First-principles data

Within r²SCAN + spin-orbit coupling, holes in LaY3O6 (space group C2) (remark: The holes are so heavy that they may hop rather than move in bands, which the calculation assumes) is found to have a maximum power factor per unit relaxation time (PF/τ) at 300 K of 5.8 ×10¹⁰ W/(m K² s), a maximum power factor per unit relaxation time (PF/τ) at 600 K of 7.9 ×10¹⁰ W/(m K² s) and a maximum power factor per unit relaxation time (PF/τ) at 900 K of 8.9 ×10¹⁰ W/(m K² s).